First-principles data

Ag4TeSeS6 (space group P1, No. 1) was studied in LDA (remark: doubtful: it includes the strain energy of another functional's geometry), where its alloy formation enthalpy from the Cc parent compounds Ag2TeS3 and Ag2SeS3 equals 3.252 meV per atom.